DFT results

We ran HSE06 on r²SCAN geometries on a Ga atom (neighbours O at 1.91, 1.93, 1.95 and 2.05 Å; H at 1.59 Å; nearest metal Ga at 3.00 Å; 1.59 Å from the defect) at an O vacancy holding one H (charge -1; as H on metal; the missing O was bonded to 1 In, 1 Ga and 1 Zn; nearest metals Zn at 1.5 Å, Ga at 1.8 Å, In at 2.0 Å, Ga at 2.7 Å and Zn at 3.5 Å) in amorphous In-Ga-Zn oxide (In:Ga:Zn = 2:1:1) (remark: such values missed their lab check; a learned potential made the glass; the structure isn't a minimum in HSE06; it may ionize in a larger cell; metals trap two of the electrons, and in HSE06 such forms are almost never as stable as charge +1; the sign means little, as η is near 1) and found that its quadrupole coupling C_Q of ⁷¹Ga is -16.3 MHz and its field-gradient asymmetry η is 0.90.
When a Ga atom (bonded to 4 O; 2.50 Å from the defect) at interstitial H (charge -1; as a hydroxyl; nearest metals Zn at 2.5 Å, Ga at 2.5 Å, Zn at 2.5 Å, Ga at 2.6 Å and Ga at 3.0 Å) in amorphous Ga-Zn oxide (Ga:Zn = 1:1) is calculated with HSE06 on r²SCAN geometries (remark: such values missed their lab check; a learned potential made the glass; metals trap two of the electrons; includes a lasting rearrangement of the glass), the quadrupole coupling C_Q of ⁷¹Ga is 18.1 MHz.
When a Ga atom (bonded to 5 O at 1.88 to 2.10 Å) in non-crystalline In-Ga oxide of metal composition In:Ga = 2:1 (no defects, quench #5) is calculated with DFT (r2SCAN) (remark: such values missed their lab check; a learned potential made the glass), the quadrupole coupling C_Q of ⁷¹Ga is -16.4 MHz and the field-gradient asymmetry η is 0.63.
When a Ga atom (bonded to 4 O at 1.78 to 1.90 Å) in non-crystalline Ga-Zn oxide of metal composition Ga:Zn = 5:1 (no defects, quench #3) is calculated with DFT (r2SCAN) (remark: such values missed their lab check; a learned potential made the glass), the quadrupole coupling C_Q of ⁷¹Ga is -22.5 MHz and the field-gradient asymmetry η is 0.69.
When a Ga atom (bonded to 5 O at 1.82 to 2.22 Å) in non-crystalline Ga-Zn oxide of metal composition Ga:Zn = 2:1 (no defects, quench #3) is calculated with DFT (r2SCAN) (remark: such values missed their lab check; a learned potential made the glass), the quadrupole coupling C_Q of ⁷¹Ga is -18.8 MHz and the field-gradient asymmetry η is 0.82.
When a Ga atom (bonded to 4 O at 1.83 to 1.88 Å) in amorphous In-Ga oxide (In:Ga = 1:2) (defect-free, quenched sample 6) is calculated with HSE06 on r²SCAN geometries (remark: such values missed their lab check; a learned potential made the glass), the quadrupole coupling C_Q of ⁷¹Ga is 27.3 MHz.
When a Ga atom (bonded to 4 O; 3.88 Å from the defect) at an O vacancy (charge +2; the missing O was bonded to 3 Ga; nearest metals Ga at 1.8 Å, Ga at 2.3 Å, Ga at 2.4 Å, Ga at 2.5 Å and In at 3.5 Å) in non-crystalline In-Ga oxide of metal composition In:Ga = 1:5 is calculated with LAK on r²SCAN geometries (remark: such values missed their lab check; a learned potential made the glass), the quadrupole coupling C_Q of ⁷¹Ga is 29.5 MHz.
When a Ga atom (bonded to 4 O at 1.84 to 1.89 Å) in amorphous form of Ga2O3 (no defects, quench #8) is calculated with HSE06 on r²SCAN geometries (remark: such values missed their lab check; a learned potential made the glass), the quadrupole coupling C_Q of ⁷¹Ga is 10.0 MHz.
When a Ga atom (bonded to 4 O at 1.82 to 1.90 Å) in non-crystalline In-Ga oxide of metal composition In:Ga = 3:1 (no defects, quench #7) is calculated with HSE06 on r²SCAN geometries (remark: such values missed their lab check; a learned potential made the glass), the quadrupole coupling C_Q of ⁷¹Ga is 14.8 MHz.
When a Ga atom (bonded to 5 O at 1.87 to 2.18 Å) in amorphous mixed oxide of indium, gallium and zinc in the atomic proportions 1:2:1 (no defects, quench #5) is calculated with HSE06 on r²SCAN geometries (remark: such values missed their lab check; a learned potential made the glass), the quadrupole coupling C_Q of ⁷¹Ga is 9.3 MHz.
We ran HSE06 on r²SCAN geometries on a Ga atom (bonded to 5 O; to 4 O without the defect; 2.73 Å from the defect) at interstitial H (charge -1; as a hydroxyl; nearest metals Zn at 2.7 Å, Ga at 2.7 Å, Ga at 2.9 Å, In at 2.9 Å and Ga at 3.2 Å) in amorphous In-Ga-Zn oxide (In:Ga:Zn = 1:3:2) (remark: such values missed their lab check; a learned potential made the glass; metals trap two of the electrons, and in HSE06 such forms are almost never as stable as charge +1) and found that its quadrupole coupling C_Q of ⁷¹Ga is -9.2 MHz.
When a Ga atom (with a share of the trapped electrons; neighbours O at 1.85 and 1.88 Å; H at 1.60 Å; nearest metal In at 2.57 Å; 1.27 Å from the defect) at an O vacancy with one H 2.4 Å away (charge -1; as H on metal; the missing O was bonded to 1 In and 2 Ga; the metals nearest to the vacant site are Ga at 1.3 Å, In at 1.9 Å, Ga at 2.2 Å, Ga at 3.6 Å and In at 3.6 Å) in non-crystalline In-Ga oxide of metal composition In:Ga = 1:1 is calculated with HSE06 on r²SCAN geometries (remark: such values missed their lab check; a learned potential made the glass; metals trap two of the electrons, and in HSE06 such forms are almost never as stable as charge +1; the sign means little, as η is near 1), the quadrupole coupling C_Q of ⁷¹Ga is -15.6 MHz and the field-gradient asymmetry η is 0.91.